With binary-encounter-Bethe (BEB) theory on Hartree-Fock orbitals with an ωB97M-V threshold, we obtain for gaseous Pt(C2Me2)(CO)2 (name: (2-butyne)dicarbonylplatinum) (remark: not checked against measurements) a ⟨σ$_{ion}$ v⟩ for Maxwellian electrons at kT_e = 2 eV of 6.1e-16 m³/s, a ⟨σ$_{ion}$ v⟩ for Maxwellian electrons at kT_e = 3 eV of 4.3e-15 m³/s, a ⟨σ$_{ion}$ v⟩ for Maxwellian electrons at kT_e = 5 eV of 2.6e-14 m³/s and a ⟨σ$_{ion}$ v⟩ for Maxwellian electrons at kT_e = 10 eV of 1.3e-13 m³/s.

Calculations on Ta(NMe2)5 adsorbed on GaN(0001), with OH on three in four of the top Ga atoms and H2O on the rest (associative (non-dissociative) adsorption at 0.95 nm⁻²) with r2SCAN+rVV10 (remark: the slab has an unscreened polarization field; the surface is metastable, as it has a lower form) yield a closest-contact distance between adsorbate C and surface H atoms not bonded to each other of 2.54 Å and a largest Ta-N bond length change upon adsorption of 0.020 Å.

With RPBE//r2SCAN+rVV10, we obtain for the reaction MoF6 → MoF5* + F* (dissociative adsorption) on bare monoclinic HfO$_{2}$(-111) (periodic surface cell, 1.31 nm²) (remark: not checked against measurements) an energy of adsorption before reaction, with negative values for bound states of -0.76 eV.

With r2SCAN (VASP), we obtain for Li interstitial at the (111) intrinsic stacking fault in C (carbon) [No. 227] (net charge +1 e) a net atomic charge of Li from Bader analysis, lowest-energy site in the fault of 0.8 e, a d$_{min}$(Li–C) at the minimum-energy site in the fault of 1.721 Å, a Bader charge of Li far from the fault of 0.8 e and a smallest lithium–carbon separation well away from the fault of 1.628 Å.